{"compound": "FeCo5", "space_group": "P-62m", "system": "(10-10) surface, 7.4 Å film", "method": "HSE06", "computed energy band gap [eV]": 0.0}
{"compound": "(10-10) Sc4RhCu2Ga surface", "space_group": "R-3m", "system": "5.3-Å-thick slab", "method": "HSE06", "computed energy band gap [eV]": 0.0}
{"compound": "Rb2Co2NiS4", "space_group": "Fmmm", "system": "(110) surface, 9.8 Å film", "method": "HSE06", "computed energy band gap [eV]": 1.6}
{"compound": "Sc2RuBi", "space_group": "P4/mmm", "method": "OFR2", "computed energy band gap [eV]": 0.0}
{"compound": "Ti2Pt2GaSb", "space_group": "I-42d", "system": "(110) surface, 4.3 Å film", "method": "WC", "computed energy band gap [eV]": 0.0}
{"compound": "(100) ordered CdS0.6Se0.4 surface", "space_group": "Immm", "system": "3.9-Å-thick slab", "method": "HSE06", "computed energy band gap [eV]": 2.4}
{"compound": "MgVO3", "space_group": "Cmcm", "system": "(010) surface, 5.1 Å film", "method": "HSE06", "computed energy band gap [eV]": 3.5}
{"compound": "K2Sr2Ge2O7", "space_group": "P-3", "method": "PBEsol", "computed energy band gap [eV]": 2.9}
{"compound": "Mg3Si2", "system": "film with its surfaces parallel to the (100) planes, thickness ≈ 8 Å, Zn substituted for the outermost Mg", "method": "PBEsol", "computed energy band gap [eV]": 0.0}
{"compound": "Zr6Co6Li2Ni", "space_group": "Immm", "method": "r2SCAN", "computed energy band gap [eV]": 0.0}
{"compound": "NiAu3", "space_group": "P4/mmm", "method": "HSE06", "computed energy band gap [eV]": 0.0}
{"compound": "Rh2CuAl3", "space_group": "P4/mmm", "method": "vdW-DF-cx", "computed energy band gap [eV]": 0.0}
{"compound": "(110) Au8Ga2Sb surface", "space_group": "C2/m", "system": "11.2-Å-thick slab", "method": "r2SCAN", "computed energy band gap [eV]": 0.0}
{"compound": "(100) Cs2PdHgCl6 surface", "space_group": "I4/mmm", "system": "7.4-Å-thick slab", "method": "HSE03", "computed energy band gap [eV]": 3.0}
{"compound": "Ta5Cu4Ge4", "space_group": "I4/m", "method": "PBEsol", "computed energy band gap [eV]": 0.0}
{"compound": "Mn2FePtNi6Pd2", "space_group": "P1", "method": "r2SCAN", "computed energy band gap [eV]": 0.0}
{"compound": "AgAuSnTiTe4", "space_group": "C2", "method": "r2SCAN", "remark": "doubtful: the gap is so narrow that the bands may be crossed or inverted", "computed energy band gap [eV]": 0.1}
{"compound": "Sc6CuTe2", "space_group": "P-62m", "method": "HISS", "computed energy band gap [eV]": 0.0}
{"compound": "(100) Y3Sc2InN6 surface", "space_group": "C2/m", "system": "15.0-Å-thick slab", "method": "HSE06", "computed energy band gap [eV]": 1.2}
{"compound": "MgZn2O3", "system": "film with its surfaces parallel to the (10-10) planes, slab thickness ca. 10 Å, Miller indices {211} in the underlying cubic lattice, Cd substitution at the outermost Zn positions", "method": "HSE06+D3(BJ)", "computed energy band gap [eV]": 0.0}
{"compound": "(110) MgZrPdZn surface", "space_group": "F-43m", "system": "18.3-Å-thick slab", "method": "HSE06", "computed energy band gap [eV]": 0.0}
{"compound": "MnCo3Al4", "space_group": "P4/mmm", "method": "PBEsol+SOC", "computed energy band gap [eV]": 0.0}
{"compound": "ordered KCaAs0.75P0.25", "space_group": "I4mm", "method": "HSE06", "computed energy band gap [eV]": 2.1}
{"compound": "(100) Sr2Fe2OSe2F2 surface", "space_group": "I4/mmm", "system": "8.0-Å-thick slab", "method": "HSEsol", "remark": "doubtful: the run may have ended in a false, metastable or unconverged electronic or spin state", "computed energy band gap [eV]": 0.0}